Simulation summary

intermetallic Sr2PtAu3Sn4 in P-4m2 / r2SCAN / interband contribution to ε2 at 3 eV 10 / interband contribution to ε2 at 5 eV 6.2
ScTi2TaN4 in P2/m / r2SCAN / interband contribution to ε2 at 3 eV 2.0 / interband contribution to ε2 at 5 eV 5.1
intermetallic Sr2Ag6Zn3 in R-3c / r2SCAN / interband contribution to ε2 at 0.5 eV 77 / interband contribution to ε2 at 0.75 eV 46 / interband contribution to ε2 at 1 eV 28 / interband contribution to ε2 at 1.25 eV 24 / interband contribution to ε2 at 1.5 eV 21 / interband contribution to ε2 at 2 eV 12
Ag12TeO7 in R-3 / r2SCAN / interband contribution to ε2 at 0.5 eV 22 / interband contribution to ε2 at 0.75 eV 9.7 / interband contribution to ε2 at 1 eV 11 / interband contribution to ε2 at 1.25 eV 8.5 / interband contribution to ε2 at 1.5 eV 6.4 / interband contribution to ε2 at 2 eV 5.8
As2 Nb1 Si2 V1 in P4mm / r2SCAN / interband contribution to ε2 at 3 eV 24 / interband contribution to ε2 at 5 eV 17
intermetallic CaBi2 in I41/amd / r2SCAN+rVV10 / interband contribution to ε2 at 3 eV 10 / interband contribution to ε2 at 5 eV 5.4
lanthanum magnesium copper silicide LaMgCuSi2 in I-4m2 / r2SCAN / interband contribution to ε2 at 3 eV 16 / interband contribution to ε2 at 5 eV 7.8
intermetallic MgCrIn5 in P4/mmm / r2SCAN / interband contribution to ε2 at 3 eV 12 / interband contribution to ε2 at 5 eV 2.6
copper zinc silicide Cu6Zn2Si in C2/m / r2SCAN / interband contribution to ε2 at 3 eV 11 / interband contribution to ε2 at 5 eV 6.9
gold indium germanide Au5In2Ge in P1 / r2SCAN / interband contribution to ε2 at 3 eV 8.9 / interband contribution to ε2 at 5 eV 4.6
As1 Ba1 F1 Rh1 in P4/nmm / r2SCAN / interband contribution to ε2 at 0.5 eV 6.3 / interband contribution to ε2 at 0.75 eV 8.9 / interband contribution to ε2 at 1 eV 4.8 / interband contribution to ε2 at 1.25 eV 2.3 / interband contribution to ε2 at 1.5 eV 1.9 / interband contribution to ε2 at 2 eV 7.1
Ca2AuIn3 in Pmm2 / r2SCAN / interband contribution to ε2 at 3 eV 11 / interband contribution to ε2 at 5 eV 5.2
platinum copper germanide Pt2CuGe in Fmmm / r2SCAN / interband contribution to ε2 at 0.5 eV 57 / interband contribution to ε2 at 0.75 eV 46 / interband contribution to ε2 at 1 eV 31 / interband contribution to ε2 at 1.25 eV 26 / interband contribution to ε2 at 1.5 eV 20 / interband contribution to ε2 at 2 eV 19
intermetallic Pt9Cu2In in P4/mmm / r2SCAN / interband contribution to ε2 at 3 eV 11 / interband contribution to ε2 at 5 eV 4.6
ZrPd2Si2 in Cmc21 / r2SCAN / interband contribution to ε2 at 3 eV 12 / interband contribution to ε2 at 5 eV 9.3
Cu3 Ge2 Sc3 Si1 in P-62m / r2SCAN / interband contribution to ε2 at 0.5 eV 22 / interband contribution to ε2 at 0.75 eV 25 / interband contribution to ε2 at 1 eV 28 / interband contribution to ε2 at 1.25 eV 27 / interband contribution to ε2 at 1.5 eV 22 / interband contribution to ε2 at 2 eV 18